Calculated properties

* Zr8N3O2 (C2/m), (110) surface, 11.0 Å film: HSE06 work function φ 3.0 eV
* Ni6CoHf2, (001) slab, about 12 Å thick (on the ordered crystal's own axes), with Ru for the outermost Ni: r2SCAN work function φ 5.1 eV
* Ta2Pd4Au3 (C2/m), (001) surface, 16.3 Å film: PBEsol work function φ 5.0 eV
* Al2Cu4Ag, (100) slab, about 8 Å thick (on the ordered crystal's own axes): HISS work function φ 4.0 eV
* YMg2As2, (11-20) slab, about 11 Å thick (on the ordered crystal's own axes), with Al for the outermost Mg: LDA work function φ 4.2 eV
* AlRu4Ti3 (100) surface (I4/mmm), 4.3 Å film: r2SCAN work function φ 4.5 eV
* GaCuRhTa (110) surface (F-43m), 10.8 Å film: HSE06 work function φ 4.6 eV
* Cu2YLiP2 (10-10) surface (P-3m1), 3.4 Å film: PBEsol work function φ 4.3 eV
* Sn2CuPdLa (010) surface (P2_1/m), 8.9 Å film: PBEsol work function φ 4.1 eV
* BaFe2H6, (10-11) film, about 9 Å thick (on the ordered crystal's own axes), with Cl for the outermost H: r2SCAN (remark: doubtful: the cells may differ in a second way, such as a distortion that only some of them made, so their differences needn't come from the stated change) work function φ 4.9 eV
* VInCGe (R3m), isolated sheet, 3 layers: LDA (remark: doubtful) work function φ 4.1 eV
* Pt2Ru5 (010) surface (Immm), 9.5 Å film: r2SCAN work function φ 5.1 eV
* Ru5TaSi4 (110) surface (P4/mmm), 6.2 Å film: PBEsol work function φ 4.8 eV
* CuAu3Mg4 (11-20) surface (R-3m), 4.6 Å film: HSE06 work function φ 3.7 eV
* Sn3TaSSe7 (Pm), isolated sheet, 2 layers: rev-vdW-DF2 work function φ 5.5 eV
* BiLu2O2, (101) slab, about 7 Å thick (on the ordered crystal's own axes), with Sc for the outermost Lu: HSE12+SOC (remark: doubtful) work function φ 2.9 eV
* InAu2Mg3 (110) surface (Pmc2_1), 4.0 Å film: r2SCAN work function φ 3.8 eV
* Al3CuAg (110) surface (I4mm), 4.0 Å film: HSE06 work function φ 4.3 eV
* Cs3PtO4 (I4/mmm), (100) surface, 13.5 Å film: SOGGA work function φ 4.0 eV
* TaNiB (Cmcm), (001) surface, 7.6 Å film: SG4 work function φ 4.3 eV
* Mo3CsS3 (0001) surface (P6_3/m), 11.0 Å film: LDA work function φ 4.1 eV
* BaCa3Pd (P63/mmc), (10-10) surface, 7.0 Å film: vdW-DF2 work function φ 2.9 eV
* GaIn3Se3S, Sn-on-Ga substitution in a sheet, 1 in 4: PBEsol work function φ 4.6 eV
* CuAgCa4N2 (110) surface (Amm2), 4.3 Å film: PBEsol work function φ 3.4 eV
* V4GaS8 (F-43m), (001) surface, 9.5 Å film: r2SCAN+rVV10 work function φ 5.3 eV
* Pd6MnV2 (001) surface (C2/m), 7.7 Å film: PBEsol (remark: doubtful) work function φ 4.6 eV
* Pd8SbP2 (C2/m), (100) surface, 10.6 Å film: r2SCAN work function φ 4.7 eV
* CaY4Pt5, (101) film, about 10 Å thick ({510} on the underlying cubic axes), with Pd for the outermost Pt: N12 work function φ 3.3 eV
* ordered CoSn0.5Ge0.5 (001) surface (P2_1/c), 10.7 Å film: HSE06 (remark: doubtful) work function φ 4.5 eV
* AlCu2Ba (10-10) surface (P6_3/mmc), 11.1 Å film: r2SCAN+SOC work function φ 2.8 eV
* Zr2NbIn, (110) film, about 12 Å thick: MS-B86bl work function φ 4.1 eV
* Pd2SrSb (100) surface (Pnma), 11.6 Å film: HSE06 work function φ 4.1 eV